DFT results

Formula	Space group	Case	Theory	Computed E_g [eV]
K2Li3I5	C2/m	+1.8% shear strain between [001] and [010]	DD-RSH-CAM+SOC	5.82
Al2 B2 Ga1 N5	No. 44	under an applied pressure of 2 GPa	r²SCAN0	5.11
Mg1 Se3 Zn2	No. 119	-	GLLB-SC	2.97
GaAsO₄ (gallium(III) arsenate)	No. 82	at the lattice parameters of AlAsO₄	HSE06	5.66